First-principles data

[HSE06] BaHfSe3 (space group #63), (001) surface, 10.4 Å thick film: calculated energy band gap = 2.0 eV
[HSE06] Al2Ge2O7 (space group P21/c): calculated energy band gap = 5.4 eV
[HSE12] BaMgY2O5 (space group #71), (100) surface, 5.6 Å thick film: calculated energy band gap = 3.5 eV
[DD-RSH-CAM] ZnGa2S2TeSe (space group #1): calculated energy band gap = 2.6 eV
[HSE06] Fr2AsOF5 (space group #107), (100) surface, 6.4 Å thick film: calculated energy band gap = 5.2 eV
[WC] Ag6Cu (space group Fmmm): calculated energy band gap = 0.0 eV
[HISS] NbSiC2 (space group #31), (100) surface, 9.5 Å thick film: calculated energy band gap = 0.0 eV
[HISS] Rb2VCl4Br2 (space group #139), (101) surface, 11.5 Å thick film: calculated energy band gap = 2.6 eV
[rVV10] PbMn2I6 (space group #12), free-standing 2D crystal, 2 layers thick: calculated energy band gap = 1.2 eV
[HISS] TiTa2Ru5Al2 (space group #123), (101) surface, 12.1 Å thick film: calculated energy band gap = 0.0 eV
[HSEsol] Ta4NbMo5 (space group P4/mmm), (101) surface, 9.4 Å film: calculated energy band gap = 0.0 eV
[HSE06] K2HgSeTe (space group #11), (100) surface, 15.9 Å thick film: calculated energy band gap = 1.7 eV
[r2SCAN+D3(BJ)] HfPt3S8 (space group C2/m), sheet, 1 layer: calculated energy band gap = 1.3 eV
[HSE06+D3(BJ)] Sb2S3 (space group #11), free-standing 2D crystal, 1-layer-thick film: calculated energy band gap = 1.6 eV [measured: bulk Sb2S3 (stibnite, Pnma): band gap 1.72 eV]
[HSE06] Sc3Ru2NiSn3, (10-10)-oriented film, about 13 Å thick, orientation given in the ordered crystal's axes, with titanium in place of the outermost scandium: calculated energy band gap = 0.0 eV
[r2SCAN+D3(BJ)] Bi4STe4Se (space group Cm): calculated energy band gap = 0.7 eV